First-principles data

| crystal | symmetry | case | theory | remark | result |
|---|---|---|---|---|---|
| K3Au5In | Imma | r2SCAN structure, axes a < c < b | r2SCAN with spin–orbit coupling | - | resistivity–mean free path product for transport along a, constant-λ approximation 28.1 ×10⁻¹⁶ Ω m²; b-axis ρ₀λ figure of merit in the constant-mean-free-path approximation 52.8 ×10⁻¹⁶ Ω m²; product of bulk resistivity and electron mean free path for current along c, with constant mean free path 51.9 ×10⁻¹⁶ Ω m²; ρ·λ (constant-MFP model, with ρ taken as 3/Tr σ) 40.7 ×10⁻¹⁶ Ω m² |
| α-ZrSb<sub>2</sub> | - | r2SCAN-relaxed structure, c < a < b | r2SCAN | - | resistivity–mean free path product for transport along a, constant-λ approximation 135 ×10⁻¹⁶ Ω m²; b-axis ρ₀λ figure of merit in the constant-mean-free-path approximation 55.3 ×10⁻¹⁶ Ω m²; product of bulk resistivity and electron mean free path for current along c, with constant mean free path 82.8 ×10⁻¹⁶ Ω m²; ρ·λ (constant-MFP model, with ρ taken as 3/Tr σ) 79.8 ×10⁻¹⁶ Ω m² |
| CaGe<sub>2</sub> | P6<sub>3</sub>mc | r2SCAN-optimized geometry | r2SCAN | - | resistivity–mean free path product for transport along a, constant-λ approximation 102 ×10⁻¹⁶ Ω m²; product of bulk resistivity and electron mean free path for current along c, with constant mean free path 139 ×10⁻¹⁶ Ω m²; ρ·λ (constant-MFP model, with ρ taken as 3/Tr σ) 112 ×10⁻¹⁶ Ω m² |
| LuPdAl | P-62m | - | HSE06 | not checked against measurements; the lattice has imaginary phonons at 295 K in one or more functionals | resistivity–mean free path product for transport along a, constant-λ approximation 17.5 ×10⁻¹⁶ Ω m²; product of bulk resistivity and electron mean free path for current along c, with constant mean free path 7.75 ×10⁻¹⁶ Ω m²; direction-averaged ρ₀λ product (constant mean free path approximation) 12.3 ×10⁻¹⁶ Ω m² |
| Pd<sub>5</sub>InSe | P4/mmm | r2SCAN-optimized geometry | LAK | - | resistivity–mean free path product for transport along a, constant-λ approximation 21.4 ×10⁻¹⁶ Ω m²; product of bulk resistivity and electron mean free path for current along c, with constant mean free path 22.2 ×10⁻¹⁶ Ω m²; ρ·λ (constant-MFP model, with ρ taken as 3/Tr σ) 21.6 ×10⁻¹⁶ Ω m² |
| LaPtAl | Pnma | r2SCAN-relaxed structure, b < a < c | r2SCAN | - | resistivity–mean free path product for transport along a, constant-λ approximation 25.5 ×10⁻¹⁶ Ω m²; b-axis ρ₀λ figure of merit in the constant-mean-free-path approximation 27.5 ×10⁻¹⁶ Ω m²; product of bulk resistivity and electron mean free path for current along c, with constant mean free path 39.6 ×10⁻¹⁶ Ω m²; ρ·λ (constant-MFP model, with ρ taken as 3/Tr σ) 29.8 ×10⁻¹⁶ Ω m² |
| Mg<sub>3</sub>Au | P6<sub>3</sub>/mmc | r2SCAN-optimized geometry | HSE06 | - | resistivity–mean free path product for transport along a, constant-λ approximation 12.9 ×10⁻¹⁶ Ω m²; product of bulk resistivity and electron mean free path for current along c, with constant mean free path 20.1 ×10⁻¹⁶ Ω m²; ρ·λ (constant-MFP model, with ρ taken as 3/Tr σ) 14.7 ×10⁻¹⁶ Ω m² |
| Ni<sub>3</sub>Si | Pm-3m | - | LAK | not checked against measurements | ρ₀λ product (constant mean free path approximation) 21.9 ×10⁻¹⁶ Ω m² |